Task: estimate the DFT-HSE06 result for SnFe3Ge2 in P6/mmm (-1.5% uniaxial strain along [11-20]).
Answer: calculated E_gap 0.0 eV

Q: What does DFT-HSE06 give for HfSiCSn in #160?
A: The lowest zone-center optical phonon frequency (negative if imaginary) is 21.51 cm^-1.

Task: estimate the HSE06+D3(BJ) result for Te4Bi3AsSe2 in #8.
Answer: E_f -0.2 eV atom⁻¹

Q: What does DFT-PBEsol give for BaBi2Al2O7 in #155 (+0.75% biaxial strain in the (0001) plane)?
A: The average volume per atom is 18 A^3/atom.